Computed values

With MACE-MPA-0 (machine-learned potential), we obtain for defect chalcopyrite HgAl2Se4 (biaxial ε_∥ = +1.5%, (110) plane) a total energy per atom referenced to zero strain of 2.769 meV per atom and a mean in-plane stress (negative in compression) of 1.089 GPa. With DFT (PBE), we obtain for BaSrZrTiO6 (Pmm2) (-0.75% uniaxial strain along [001]) a total energy per atom referenced to zero strain of 0.426 meV per atom and a uniaxial stress σ (positive in tension) of -1.099 GPa. Calculations on rhombohedral cadmium metatitanate (biaxial ε_∥ = +1%, (0001) plane) with DFT (PBEsol) yield a total energy per atom referenced to zero strain of 2.266 meV per atom and a mean in-plane stress (negative in compression) of 3.281 GPa. With PET-OMAD-S+D3(BJ) (machine-learned potential), we obtain for ordered In0.25Ga0.75Te (P3m1) (biaxial ε_∥ = -0.8%, (0001) plane) a total energy per atom referenced to zero strain of 1.058 meV per atom and a mean in-plane stress (negative in compression) of -0.716 GPa. Calculations on InGaSeTe (Ima2) (-3.6% biaxial strain in the (001) plane, other dimensions held) with PET-OMat-S (machine-learned potential) yield a total energy per atom referenced to zero strain of 15.38 meV per atom and a mean in-plane stress (negative in compression) of -2.599 GPa. Calculations on Y2Sc3N5 (C2/m) (biaxial ε_∥ = +1%, (100) plane) with DFT (r2SCAN) yield a total energy per atom referenced to zero strain of 3.186 meV per atom and a mean in-plane stress (negative in compression) of 4.151 GPa. Calculations on KNaNiF4 (I4mm) (+2% uniaxial strain along [110], other dimensions held) with PET-OMat-S+D3(BJ) (machine-learned potential) yield a total energy per atom referenced to zero strain of 1.572 meV per atom and a uniaxial stress σ (positive in tension) of 1.724 GPa. Calculations on Se (elemental selenium) (P3121) (biaxial ε_∥ = -3%, (0001) plane) with r2SCAN+D3(BJ) (remark: doubtful: it relaxed to a cell whose proportions differ from the given one's by over 8%) yield a total energy per atom referenced to zero strain of 5.121 meV per atom and a mean in-plane stress (negative in compression) of -0.741 GPa. With EAM (force field), we obtain for CoPd (P3m1) (+1.5% uniaxial strain along [1-100]) a total energy per atom referenced to zero strain of 1.531 meV per atom and a uniaxial stress σ (positive in tension) of 2.474 GPa. Calculations on Hf2TiSnS8 (Cm) (biaxial ε_∥ = +1.5%, (100) plane) with PBE+D3(BJ) yield a total energy per atom referenced to zero strain of 4.400 meV per atom and a mean in-plane stress (negative in compression) of 2.277 GPa. Calculations on K4InTaCl12 (R-3m) (biaxial ε_∥ = -1.5%, (0001) plane) with DFT (PBEsol) yield a total energy per atom referenced to zero strain of 1.692 meV per atom and a mean in-plane stress (negative in compression) of -0.436 GPa. Calculations on ScInGaN3 (Imm2) ((001) biaxial strain, ε_∥ = +2.4%, ε_⊥ = 0) with optB88-vdW yield a total energy per atom referenced to zero strain of 14.20 meV per atom and a mean in-plane stress (negative in compression) of 6.318 GPa. Calculations on BaSrHf2O6 (P4/mmm) (+2% uniaxial strain along [001]) with DFT (PBEsol) yield a total energy per atom referenced to zero strain of 5.158 meV per atom and a uniaxial stress σ (positive in tension) of 5.880 GPa. Calculations on Mo4Se3S5 (Cm) (-2.4% biaxial strain in the (100) plane) with PET-OMat-S+D3(BJ) (machine-learned potential) yield a total energy per atom referenced to zero strain of 16.35 meV per atom and a mean in-plane stress (negative in compression) of -6.173 GPa. Calculations on Ti2Mo9Cu (C2/m) (sheared by +3.38% between the [100] and [001] axes) with EAM (force field) yield a total energy per atom referenced to zero strain of 5.758 meV per atom and a shearing stress of 3.454 GPa. Calculations on a sheet of HfSnSeS3 (uniaxially strained by -2% along a shortest lattice vector) with CHGNet 0.3.0 (machine-learned potential) yield a total energy per atom referenced to zero strain of 1.234 meV per atom and an in-plane uniaxial stress (+ tensile, − compressive) of -0.506 N/m.